Simulation summary

Task: estimate the DFT-r2SCAN result for Sr₂Pd₃AuGa₄ in #115.
Answer: CIE 1976 lightness 88, a* coordinate in CIELAB color space -2, CIE b* 6 and CIELAB chroma C* 7